Computed values

silicon, pair made of a germanium substitutional and a zinc substitutional, net spin 1 μB at charge -1 and 0 μB at charge -2
functional: HSE06 hybrid DFT
remark: such values missed their lab check
relaxation energy (charge -1, from the geometry of charge -2): 0.14 eV
Huang Rhys factor (charge -1, from the geometry of charge -2): 6.3
effective phonon energy (charge -1, along the -1/-2 configuration coordinate): 22 meV
relaxation energy (charge -2, from the geometry of charge -1): 0.18 eV
Huang Rhys factor (charge -2, from the geometry of charge -1): 6.8
effective phonon energy (charge -2, along the -1/-2 configuration coordinate): 27 meV